Calculations on NaAlTe2 [I4/mcm] with B3LYP yield a formation energy of -0.90 eV/atom. With DFT (r2SCAN), we obtain for TiMo [Pm-3m] a net magnetization of 0.00 Bohr magnetons per atom. Calculations on MoP2O7 [C2] with r2SCAN+U yield a maximum on-site magnetic moment of 1.13 Bohr magnetons, a magnetic polarization J of 0.00 T and a ferromagnetic stabilization energy relative to the lowest competing magnetic order of -3 meV per magnetic atom. With r2SCANh, we obtain for HfOS [P213] a calculated Eg^dir of 4.72 eV, a bandgap calculated with spin–orbit coupling (SOC) of 3.86 eV, a density of 8.24 g cm⁻³ and a decomposition energy (negative if stable) of -4 meV per atom.